DFT results

Compound  Method  Remark  log₁₀(doping limit/cm⁻³)
GaSb, doped with 10^20.1 cm⁻³ Zn, grown at 500 °C with anion share 0.7  VASP (PBEsol with hybrid band edges)  in holes, at the solubility limit  20.20
as-grown diamond (C) with 10^19.5 cm⁻³ B doping (growth temperature 1700 °C)  HSE06 (33% exact exchange in cubic BN) defect energies in mass action  in holes, at the solubility limit  18.43
Ga-doped Ge with a doping level of 10^20.63 cm⁻³ and a growth temperature of 700 °C  HSE (25% exact exchange in Si, 33% in Ge) defect energies in mass action  in holes, at the solubility limit  20.56
AlSb containing 10^18.7 Sn atoms/cm³, grown at 525 °C and anion richness 0.4 (0 = anion-poor, 1 = anion-rich)  Ours   (r²SCAN)  in holes, at the solubility limit  17.56
WS<sub>2</sub> containing 10^20.55 Nb atoms/cm³, grown at 1100 °C and anion richness 0.85 (0 = anion-poor, 1 = anion-rich)  VASP (PBEsol)  in holes, at the solubility limit  20.95
Si, doped with 10^20 cm⁻³ Ga, grown at 700 °C  Ours   (r²SCAN)  in holes, at the solubility limit  19.67
SnS containing 10^18.68 Na atoms/cm³, grown at 340 °C and anion richness 1 (0 = anion-poor, 1 = anion-rich)  VASP (PBEsol with hybrid band edges)  in holes, at the solubility limit  19.83
GaAs-based alloy (AlAs fraction: 25%, dopant: Be, doping level: 10^18.55/cm³, growth temp.: 400 °C, anion share: 0)  VASP (PBEsol with hybrid band edges)  in holes, at the solubility limit  16.95
BAs, doped with 10^19.6 cm⁻³ Be, grown at 900 °C with anion share 0.5  Ours   (r²SCAN)  in holes, at the solubility limit  19.52
GaAs-based alloy (AlAs fraction: 40%, dopant: Be, doping level: 10^19/cm³, growth temp.: 900 °C, anion share: 0.7)  HSE (33% exact exchange) defect energies in mass action  in holes, at the solubility limit  19.64
4H-SiC, doped with 10^18.5 cm⁻³ Ga, grown at 2200 °C with anion share 0.8  VASP (PBEsol with hybrid band edges)  in holes, at the solubility limit  15.70
GaAs, doped with 10^20 cm⁻³ Be, grown at 900 °C with anion share 0.6 and 10^−1 bar of hydrogen, annealed at 400 °C  VASP (PBEsol)  in holes, at the solubility limit  20.85